First-principles data

Q: What does r²SCAN give for Si at the Σ13 (431)[-111] symmetric tilt grain boundary in bcc W (substituting for W, 0.98 solute atoms per nm²)?
A: The smallest distance between an silicon atom and any tungsten atom is 2.49 Å, the Bader charge of the Si solute is -0.57 e and the normal expansion relative to the clean grain boundary is -0.05 Å.